Simulation summary

Task: estimate the r²SCAN+rVV10 result for YGaI2Cl2 (P-1) (biaxially strained by -2% in the (001) plane).
Answer: harmonic mean of the directional hole effective masses 0.726 m_0, strain energy 2.296 meV/atom and average in-plane stress (σ_xx + σ_yy)/2 (tensile > 0) -0.527 GPa

Q: What does WC give for Na2HgSnCl6 (R3)?
A: The harmonic mean of the directional hole effective masses is 1.195 m_0.